| crystal | symmetry | case | theory | remark | surface energy per unit area [J/m²] |
|---|---|---|---|---|---|
| Nb₃Cr(110) | Fm3̄m | film 9.0 angstroms in thickness | MACE-MPA-0 (machine-learned potential) | - | 2.12 |
| Zr₃RuZn₂(101̄0) | P3̄m1 | film 4.0 angstroms in thickness | DFT-PBEsol | - | 1.93 |
| TlAuI₆(010) | C2/m | film 11.2 angstroms in thickness | optB88-vdW | doubtful: it includes the strain energy of another functional's geometry | 0.19 |
| 2H-aluminum phosphide(112̄0) | - | film 15.4 angstroms in thickness | PET-OMAD-S+D3(BJ) (machine-learned potential) | - | 1.22 |